the reaction MoO2I2* → MoOI2* + O* on Mo(110) precovered with 10.7 CO per nm² (1.12 nm² cell) was studied in rev-vdW-DF2 (remark: the saddle has no imaginary mode on a rigid slab), where its Mo–O distance in the transition state, breaking bond equals 3.14 Å, its Q_ads^TS (Bader, net) equals -0.94 e and its ZPE correction to the forward barrier equals -0.01 eV.